With HSE06 on r2SCAN geometries, we obtain for substitutional Ti on the Si site at the C-core 30° Shockley partial in SiC [F-43m] (Burgers vector 1/6⟨112⟩, line along ⟨110⟩, glide plane (111), core structure: glide set, with its core atoms paired along the line, one defect per 12.3 Å of line) (remark: not checked against measurements) a ground-state charge of the core-segregated defect with E<sub>F</sub> at the middle of the band gap of 0.00 e and a most stable charge state in the bulk with the Fermi level at mid-gap of 0.00 e.
Calculations on interstitial Li at the perfect screw dislocation in GaP [F-43m] (Burgers vector 1/2⟨110⟩, line along ⟨110⟩, core structure: glide set, reconstructed with a double period, one defect per 15.4 Å of line) with HSE06 on r2SCAN geometries (remark: not checked against measurements) yield a ground-state charge of the core-segregated defect with E<sub>F</sub> at the middle of the band gap of -1 e, a most stable charge state in the bulk with the Fermi level at mid-gap of 1 e, an ε(+1/0) − E<sub>VBM</sub>,bulk at the core of 1.05 eV and an ε(0/-1) − E<sub>VBM</sub>,bulk at the core of 1.11 eV.